Formula, Space group, Case, Functional, Result
Rb2GeClBr3, Immm, -, HSE06 hybrid DFT, effective mass of electrons 0.19 m_0
Sr2CuO2Cl, "R-3m, rhombohedral", "F replacing O (FO), 1 in 8", r2SCAN meta-GGA, ΔE_sub 0.64 eV
Co8LiZn3Ge4, "I4/mmm, tetragonal", -, r2SCAN meta-GGA, V/N 11.4 Å³/atom
Y2NiAl4Si2, "I4/mmm, tetragonal", "neutral Y monovacancy (VY), 36-atom cell", r2SCAN meta-GGA, DOS within ~0.4 eV of E_F 0.306 states/eV per atom